Calculated properties

NbO₄Zr (C2/m, no. 12) / r2SCAN / crystal density: 5.80 g/cc / E_compound − E_competing phases: 66 meV per atom / crystal binding energy relative to isolated atoms: 7.12 eV atom⁻¹
As₂BaO₆ (R3, no. 146) / r2SCAN / crystal density: 5.28 g/cc / E_compound − E_competing phases: 154 meV per atom / crystal binding energy relative to isolated atoms: 4.49 eV atom⁻¹
Fe₁₁O₁₆ (Pm, no. 6) / HSE06 / crystal density: 4.87 g/cc / E_compound − E_competing phases: 67 meV per atom
CV₂ (P3̄m1, no. 164) / r2SCAN / crystal density: 5.86 g/cc / E_compound − E_competing phases: 12 meV per atom / crystal binding energy relative to isolated atoms: 6.21 eV atom⁻¹ / density of states at the Fermi energy: 0.35 per eV per atom [experiment: density = 5.75 g/cm³ (Mo2C type, x-ray)]
As₅MoTi₂ (C2/m, no. 12) / r2SCAN+rVV10 / crystal density: 6.60 g/cc / E_compound − E_competing phases: 121 meV per atom / crystal binding energy relative to isolated atoms: 4.44 eV atom⁻¹ / density of states at the Fermi energy: 0.37 per eV per atom
bunsenite (NiO) / r2SCAN / crystal density: 6.88 g/cc / E_compound − E_competing phases: -60 meV per atom / crystal binding energy relative to isolated atoms: 4.91 eV atom⁻¹ [experiment: density = 6.67 g/cm³ (slightly nickel-deficient), cohesive energy = 915 kJ/mol (heats of formation)]
MoO₅Zn₃ (P6₃/mmc, no. 194) / r2SCAN / crystal density: 5.30 g/cc / E_compound − E_competing phases: 274 meV per atom / crystal binding energy relative to isolated atoms: 4.23 eV atom⁻¹ / density of states at the Fermi energy: 0.06 per eV per atom
BeMn₃ (Fm3̄m, no. 225) / r2SCAN / crystal density: 5.61 g/cc / E_compound − E_competing phases: 106 meV per atom / crystal binding energy relative to isolated atoms: 3.36 eV atom⁻¹ / density of states at the Fermi energy: 0.64 per eV per atom
In2CrO3 (P-1) / r2SCAN+U / crystal density: 6.28 g/cc / E_compound − E_competing phases: 63 meV per atom / density of states at the Fermi energy: 0.07 per eV per atom
O₅Sc₂Zn₂ (Pc, no. 7) / r2SCAN / crystal density: 4.75 g/cc / E_compound − E_competing phases: 40 meV per atom / crystal binding energy relative to isolated atoms: 5.63 eV atom⁻¹
B₂Ru₅ (P6̄m2, no. 187) / r2SCAN / crystal density: 10.81 g/cc / E_compound − E_competing phases: 38 meV per atom / crystal binding energy relative to isolated atoms: 6.43 eV atom⁻¹ / density of states at the Fermi energy: 0.48 per eV per atom
MnZn2P2 (P-3m1) / r2SCAN+rVV10 / crystal density: 4.94 g/cc / crystal binding energy relative to isolated atoms: 3.08 eV atom⁻¹
CN₂Zn (Cmc2₁, no. 36) / r2SCAN+rVV10 / crystal density: 3.41 g/cc / crystal binding energy relative to isolated atoms: 4.90 eV atom⁻¹
Ga₂Mo₄Ti (Pmm2, no. 25) / r2SCAN / crystal density: 8.95 g/cc / E_compound − E_competing phases: 1 meV per atom / crystal binding energy relative to isolated atoms: 4.97 eV atom⁻¹ / density of states at the Fermi energy: 0.40 per eV per atom
CdSnMo2O6 (R3) / r2SCAN+U / crystal density: 6.87 g/cc / E_compound − E_competing phases: 51 meV per atom
AsCu₃MnRu (P4/nmm, no. 129) / r2SCAN / crystal density: 8.36 g/cc / E_compound − E_competing phases: 160 meV per atom / crystal binding energy relative to isolated atoms: 4.05 eV atom⁻¹ / density of states at the Fermi energy: 0.29 per eV per atom
O₆V₂Zr (I4/mmm, no. 139) / r2SCAN+U / crystal density: 4.11 g/cc / E_compound − E_competing phases: 158 meV per atom
CdSb₄Sn₂Zn (I4̄2m, no. 121) / r2SCAN+rVV10 / crystal density: 5.74 g/cc / E_compound − E_competing phases: 11 meV per atom / crystal binding energy relative to isolated atoms: 2.70 eV atom⁻¹ / density of states at the Fermi energy: 0.04 per eV per atom
TeO (P21) / r2SCAN+rVV10 / crystal density: 5.72 g/cc / E_compound − E_competing phases: 24 meV per atom [experiment: TeO (amorphous): density = 5.68 g/cm³]
Li₄O₃ (R3̄m, no. 166) / r2SCAN / crystal density: 1.82 g/cc / E_compound − E_competing phases: 189 meV per atom / crystal binding energy relative to isolated atoms: 3.65 eV atom⁻¹
GeHgNa₂ (P6₃/mmc, no. 194) / r2SCAN+rVV10 / crystal density: 5.72 g/cc / E_compound − E_competing phases: 15 meV per atom / crystal binding energy relative to isolated atoms: 1.98 eV atom⁻¹ / density of states at the Fermi energy: 0.09 per eV per atom
LiO₂V (I4₁/amd, no. 141) / r2SCAN+U / crystal density: 4.18 g/cc / E_compound − E_competing phases: -21 meV per atom [experiment: LiO2V (R-3m): density = 4.4 g/cm³]
BaSi₂Sr₃ (Pmn2₁, no. 31) / r2SCAN+rVV10 / crystal density: 3.69 g/cc / E_compound − E_competing phases: 3 meV per atom / crystal binding energy relative to isolated atoms: 3.43 eV atom⁻¹
Ag₂Se (I4/m, no. 87) / r2SCAN / crystal density: 5.84 g/cc / E_compound − E_competing phases: 38 meV per atom / crystal binding energy relative to isolated atoms: 2.85 eV atom⁻¹ [experiment: Ag2Se (P212121): density = 8 g/cm³, cohesive energy = 2.91 eV per atom (heats of formation)]